When Te-site N in free-standing GaTe single layer is calculated with HSE06 (remark: not checked against measurements), the formation energy of the neutral defect relative to gas-phase N₂ and solid Te is 2.41 eV.
We ran r2SCAN+rVV10 on tungsten occupying one sulfur site in a single layer of 2H-WS₂ in vacuum with both in-plane lattice constants reduced by 2% (remark: the same atoms are lower as another defect; not checked against measurements) and found that its neutral defect formation energy referenced to bcc W and α-S is 6.78 eV, its formation energy at q = 0 under tungsten-rich conditions is 5.53 eV and its formation energy at q = 0 under sulfur-rich conditions is 9.29 eV.